First-principles data

Task: estimate the hybrid DFT (HSE06) result for LiGaZrSn₂Ta₂O₁₃ (space group P2₁).
Answer: computed minimum direct band gap 5.43 eV, computed energy gap including spin-orbit interaction 5.39 eV, mass per unit volume 7.14 g cm⁻³ and energy relative to competing phases 56 meV/atom